alpha-quartz SiO₂ in No. 154, sulfur–phosphorus defect pair (S_O–P_Si), charge state +1, C1 symmetry / HSE06 at r2SCAN's lattice / mean separation of the defect's phosphorus atom from 3 neighbouring oxygen atoms: 1.536 Å